Crystal	Symmetry	Case	Theory	Result	expt.
Cd2Rb2TeO6	C2/m	-	r2SCAN	density 5.59 g/cm³; energy above competing phases -28 meV/atom; cohesive energy 3.54 eV/atom	-
CsCo2S2	I4/mmm	-	r2SCAN	density 5.03 g/cm³; energy above competing phases 46 meV/atom; cohesive energy 3.93 eV/atom; states at Fermi level 0.45 per eV per atom	-
TaCo2CsSe6	Cm	spin-unpolarized	r2SCAN	density 5.41 g/cm³; cohesive energy 4.06 eV/atom	-
RhBe	Pm-3m	-	PBE	density 8.65 g/cm³; energy above competing phases -220 meV/atom; cohesive energy 5.33 eV/atom; states at Fermi level 0.70 per eV per atom	density 9.036 g/cm³ (X-ray density)
sodium tetrathiovanadate	I-43m	-	r2SCAN	density 2.37 g/cm³; energy above competing phases 35 meV/atom; cohesive energy 3.68 eV/atom	-
Al6Ga	R-3m	-	r2SCAN	density 3.43 g/cm³; energy above competing phases 35 meV/atom; cohesive energy 3.46 eV/atom; states at Fermi level 0.37 per eV per atom	-
Al4LaLi2	R-3m	-	r2SCAN	density 3.06 g/cm³; cohesive energy 3.38 eV/atom; states at Fermi level 0.249 per eV per atom	-
LaGeI	R-3m	-	rev-vdW-DF2	density 5.77 g/cm³; energy above competing phases 15 meV/atom; states at Fermi level 0.42 per eV per atom	-
InIrNbLi	F-43m	-	r2SCAN	density 10.65 g/cm³; energy above competing phases -42 meV/atom; cohesive energy 4.91 eV/atom	-
K2LiBAs2	Cccm	-	r2SCAN+rVV10	density 2.61 g/cm³; cohesive energy 3.09 eV/atom	-
InBiBa2O6	Fm-3m	-	r2SCAN	density 7.61 g/cm³; energy above competing phases -29 meV/atom; cohesive energy 4.72 eV/atom	-
Ga2AlSe3Br2	P-3m1	-	r2SCAN+D4	density 4.33 g/cm³	-